Within HISS, a Ga_Zn center in BaIrNiZn (space group R3m, #160) (1 of 8 replaced) is found to have an electronic density of states near the Fermi level (within about 0.4 eV) of 0.382 states/eV per atom.
Within DFT-r2SCAN, Au4Cu2LiZn2 (space group C2/m, #12) is found to have a volume of 14.8 Å³/atom.